DFT results

Te–Ga pair in 8-µm-thick silicon with a doping concentration of 3×10¹⁴ cm⁻³ by drift-diffusion with capture rates from HSE06-corrected PBE levels and PBE couplings → common logarithm of the dark current -21.6 A/cm²